| compound | case | theory | remark | net s spin on the atom (in its PAW sphere) [electrons] | net p spin on the atom (in its PAW sphere) [electrons] | net d spin on the atom (in its PAW sphere) [electrons] |
|---|---|---|---|---|---|---|
| low-density non-crystalline InGaZnO4 (mass density 5.24 g/cm³) | In atom (neighbours O at 2.05, 2.08, 2.14, 2.15 and 2.18 Å; nearest metal Zn at 3.03 Å; 5.15 Å from the defect) at an O vacancy holding one H (charge 0; as H on metal; the missing O was bonded to 1 Ga and 2 Zn; nearest metals Ga at 1.7 Å, Zn at 1.8 Å, Zn at 1.8 Å, In at 3.1 Å and Zn at 3.5 Å) | LAK on r²SCAN geometries | a learned potential made the glass; it may ionize in a larger cell; this form is never the stable one in HSE06 | 0.003 | 0.002 | 0.001 |